| Compound | Symmetry | Case | Functional | Lowest optical phonon at the zone centre (negative if imaginary) [cm⁻¹] |
|---|---|---|---|---|
| MnPt4Ni3 | P4mm | - | PET-OMat-S (machine-learned potential) | 85.30 |
| Ba2CaTi3O9 | P-3m1 | - | MACE-MPA-0+D3(BJ) (machine-learned potential) | -144.2 |
| cubic perovskite CsCaF3 | - | - | PBE | 83.16 |
| rutile TiO2 | - | biaxially strained by +0.75% in the (001) plane | SevenNet-l3i5 (machine-learned potential) | -134.0 |
| scheelite LaNbO4 | - | external pressure of 6 GPa | PET-MAD-S 1.6 (machine-learned potential) | 70.68 |
| Ga4Al2P3As3 | P3m1 | - | SevenNet-l3i5 (machine-learned potential) | 37.72 |
| cubic ZrO2 | Fm-3m | - | PBE | 226.8 |
| Zn2Ga2O5 | P63/mmc | - | SevenNet-0 (machine-learned potential) | 34.76 |